First-principles data

r²SCAN predicts that monoclinic Li₂ZrBr₄Cl₂ (Cc) has a net magnetic moment of 0.00 μB per atom.

r²SCAN gives rhombohedral barium zirconium borate (R3̄) a net magnetic moment of 0.00 μB per atom.

r²SCAN gives rhombohedral FeVO₃ (R3̄) a largest atomic moment of 3.69 μB, a magnetisation of 0.70 T, a size of the spin polarisation at Fermi level of 100 % and a lead of parallel spins over the best other order of -169 meV per magnetic atom. Experimentally, FeVO3 (phase not stated) has a saturation moment per atom of 0.03 μB (4.2 K, at 11 kG, weak net moment, vibrating coil magnetometer).

HSEsol gives cubic barium iodate (Pa3̄) a calculated band gap of 5.25 eV.

r²SCANh gives triclinic Lu₃TaO₇ (P1̄) a calculated least direct gap of 4.73 eV, a density of 9.77 g/cm³ and an energy above competing phases of 5 meV/atom.

r²SCAN+U+rVV10 predicts that tetragonal chromium antimonate (I4₁md) has a largest atomic moment of 2.40 μB, a magnetisation of 0.00 T and a lead of parallel spins over the best other order of -9 meV per magnetic atom.

r²SCAN predicts that hexagonal HfZrCo₆B₄ (P6/mmm) has a formation energy of -0.48 eV per atom.

r²SCAN predicts that NiTh2N3 (Immm) has a volume of 14.2 Å³ per atom.